At the PBE0 level, zinc-blende GaAs shows a calculated band-gap energy of 1.84 eV. As measured, it has a band gap of 1.42 eV (300 K).
According to DFT (LDA), ordered PbSe0.5Te0.5 (space group #156) (remark: without LO-TO splitting) has an ω_max(Γ) of 125 cm^-1.